| Compound | Symmetry | Method | Remark | ΔE_mix vs. I-42m Na2TlPO4 and I-42m K2TlPO4 [meV/atom] |
|---|---|---|---|---|
| KNaTlPO4 | No. 82 | SevenNet-l3i5 (machine-learned potential) | doubtful: the cell and its end members may not have kept one structure | -6.938 |